Simulation summary

Within r2SCAN meta-GGA, a Ge(Sn) center (site 1 of 3) in La2Pd3ZnSn4 [C222] (site fraction 1/12) is found to have an average DOS within approximately ±0.4 eV of the Fermi level of 0.416 states/eV per atom.
A neutral Cu(Ir) center in Mg4IrCu3 [P4/mmm] (32-site supercell) was studied in vdW-DF-cx, where its average DOS within approximately ±0.4 eV of the Fermi level equals 0.350 states/eV per atom.
Within r2SCAN meta-GGA, a neutral V-on-Cu antisite in AgCu3V4O12 [Im-3] (40-atom cell) (remark: doubtful: the cells may be in different spin or electronic states, so their differences needn't come from the stated change) is found to have an average DOS within approximately ±0.4 eV of the Fermi level of 0.300 states/eV per atom.
Pb substituting for In (6-fold site) in Pd2In3 [P-3m1] (3.7% Pb) was studied in HSE06 hybrid DFT, where its average DOS within approximately ±0.4 eV of the Fermi level equals 0.233 states/eV per atom.
Within r²SCAN+D3(BJ), a neutral Vac(Te) center in ordered InTe0.5Se0.5 [R-3m] (28-site supercell) is found to have an average DOS within approximately ±0.4 eV of the Fermi level of 0.327 states/eV per atom.
Within DFT-LDA, Ti4ZnGa11 [P4mm] is found to have an average DOS within approximately ±0.4 eV of the Fermi level of 0.320 states/eV per atom.
Ba3Cu4Sb4 [P-1] was studied in vdW-DF2, where its average DOS within approximately ±0.4 eV of the Fermi level equals 0.257 states/eV per atom.
Pt2NiPdS8 [P-1] was studied in rVV10, where its average DOS within approximately ±0.4 eV of the Fermi level equals 0.322 states/eV per atom, its arithmetic mean of the Voigt and Reuss shear moduli equals 33.36 GPa, its polycrystalline Young's modulus (Hill) equals 83.46 GPa, its maximum zone-centre vibrational frequency of the computational cell equals 335.5 1/cm, its energy relative to the composition-weighted average of PtNiS4 and PtPdS4 in their C2/m forms equals 1.998 meV/atom and its VRH Poisson's ratio equals 0.251.
Within DFT (PBEsol), a neutral Vac(N) center in Zr8ZnN4 [P-1] (26-site supercell) (remark: doubtful: it relaxed to a cell whose proportions differ from the given one's by over 8%) is found to have an average DOS within approximately ±0.4 eV of the Fermi level of 0.686 states/eV per atom.
A neutral Vac(La) center in LaAu4Sb [F-43m] (24-site supercell) was studied in HSE06 hybrid DFT, where its average DOS within approximately ±0.4 eV of the Fermi level equals 0.295 states/eV per atom.
Within DFT (PBEsol), a Ba(Sr) center in Sr2Pd6BSi [R-3m] (site fraction 1/8) is found to have an average DOS within approximately ±0.4 eV of the Fermi level of 0.395 states/eV per atom.
Ca2ScPt7P3 [I-4m2] was studied in OFR2, where its average DOS within approximately ±0.4 eV of the Fermi level equals 0.321 states/eV per atom.
MnFeCoPt [P4mm] was studied in TM, where its average DOS within approximately ±0.4 eV of the Fermi level equals 0.962 states/eV per atom, its spin polarisation near the Fermi level equals 4.48 % and its maximum local spin moment equals 3.091 Bohr magnetons.
Within HISS, Bi substituting for Ru in RuO2 [Pa-3] (25% Bi) is found to have an average DOS within approximately ±0.4 eV of the Fermi level of 0.163 states/eV per atom.
A neutral Vac(Sr) center in SrYGa [P4/nmm] (24-site supercell) was studied in HSE06 hybrid DFT, where its average DOS within approximately ±0.4 eV of the Fermi level equals 0.661 states/eV per atom.
An O(N) center (next to 1 Ti and 3 W) in TiWN2 [P3m1] (25% O doping) was studied in r2SCAN meta-GGA, where its average DOS within approximately ±0.4 eV of the Fermi level equals 0.478 states/eV per atom.